| formula | system | method | remark | average relative energy across all O sites, each only locally relaxed, with the most stable configuration found as zero, charge +2 [eV] | standard deviation of the energy among all O sites at charge state +2 after local relaxation only [eV] |
|---|---|---|---|---|---|
| an O vacancy in amorphous InGaZnO4 of low density (4.75 g/cm³) | 168-atom sample no. 8 | r2SCAN | a learned potential made the glass; not checked against measurements | 2.03 | 0.75 |